{"formula": "vertical WTeS/Mo0.75W0.25Se2 heterostructure of monolayers", "xc": "r2SCAN+rVV10", "binding energy [meV/Å²]": 17.5, "spacing [Å]": 3.43, "interface dipole [eV]": 0.0338}